First-principles data

Formula & Symmetry & Functional & ΔH_mix relative to Ba4IrS6 (R-3c) and Sr4IrS6 (R-3c) [meV/atom] \\
\hline
Ba2Sr2IrS6 (barium strontium iridium sulfide) & #155 & GGA-PBEsol & 12.03 \\